Cs$_2$AsF$_5$ [Cmcm, no. 63] by r2SCAN meta-GGA -> density ρ 4.44 g/cc, energy above the lowest-energy combination of other phases -41 meV atom⁻¹, E$_{coh}$ 3.77 eV atom⁻¹
EuCaSi$_4$ [P$\bar{3}$m1, no. 164] by r2SCAN meta-GGA -> density ρ 3.94 g/cc, energy above the lowest-energy combination of other phases 43 meV atom⁻¹, E$_{coh}$ 4.28 eV atom⁻¹, density of states at the Fermi energy 0.27 per eV per atom
calcite-type cobaltous carbonate by DFT (PBE) -> density ρ 4.14 g/cc, energy above the lowest-energy combination of other phases 80 meV atom⁻¹, E$_{coh}$ 5.54 eV atom⁻¹; vs observed: density 4.13 g/cm³ (sphaerocobaltite)
LaRaLiTe$_3$ [Cmcm, no. 63] by DFT (PBE) -> density ρ 5.75 g/cc, E$_{coh}$ 3.92 eV atom⁻¹
LiCaN [Cmcm] by r2SCAN meta-GGA -> density ρ 2.23 g/cc, energy above the lowest-energy combination of other phases 41 meV atom⁻¹, E$_{coh}$ 3.55 eV atom⁻¹
bismuth(III) chloride [Pca2$_1$, no. 29] by r²SCAN+D4 -> density ρ 4.53 g/cc; vs observed: BiCl3 (Pna21): density 4.75 g/cm³ (given as specific gravity)
AlHgSc$_2$ [Fm$\bar{3}$m, no. 225] by r2SCAN meta-GGA -> density ρ 6.40 g/cc, energy above the lowest-energy combination of other phases 43 meV atom⁻¹, E$_{coh}$ 3.47 eV atom⁻¹, density of states at the Fermi energy 0.78 per eV per atom
Cu$_3$IrH$_6$ [R$\bar{3}$m, no. 166] by r2SCAN meta-GGA -> density ρ 6.48 g/cc, energy above the lowest-energy combination of other phases 42 meV atom⁻¹, E$_{coh}$ 3.24 eV atom⁻¹
CrFe$_2$MgO$_6$ [Pna2$_1$, no. 33] by r2SCAN meta-GGA -> density ρ 4.58 g/cc, E$_{coh}$ 5.21 eV atom⁻¹
Fe$_2$V$_3$Si$_3$N [P6$_3$/mcm, no. 193] by DFT (PBEsol) -> density ρ 6.15 g/cc, density of states at the Fermi energy 0.71 per eV per atom
La2NiAu [P21/m] by r2SCAN meta-GGA -> density ρ 8.69 g/cc, energy above the lowest-energy combination of other phases 28 meV atom⁻¹, E$_{coh}$ 4.54 eV atom⁻¹, density of states at the Fermi energy 0.79 per eV per atom
Ta2NbB4S2 [P3m1] by r²SCAN+rVV10 -> density ρ 8.44 g/cc, E$_{coh}$ 7.03 eV atom⁻¹, density of states at the Fermi energy 0.20 per eV per atom
CaAlTiN3 [P63mc] by DFT (PBE) -> density ρ 3.79 g/cc, energy above the lowest-energy combination of other phases 115 meV atom⁻¹, E$_{coh}$ 5.68 eV atom⁻¹
TlNaTe$_2$ [I4/mcm, no. 140] by r²SCAN+rVV10 -> density ρ 6.43 g/cc, energy above the lowest-energy combination of other phases 58 meV atom⁻¹, E$_{coh}$ 2.63 eV atom⁻¹
potassium vanadium trioxide [C2/m, no. 12], without spin polarization by r2SCAN meta-GGA -> density ρ 2.91 g/cc, E$_{coh}$ 5.31 eV atom⁻¹; vs observed: KVO3 (orthorhombic, Pbcm): density 2.9 g/cm³ (directly measured)
cesium thioantimonate(V) [R3c, no. 161] by r2SCAN meta-GGA -> density ρ 3.59 g/cc, energy above the lowest-energy combination of other phases 30 meV atom⁻¹, E$_{coh}$ 3.14 eV atom⁻¹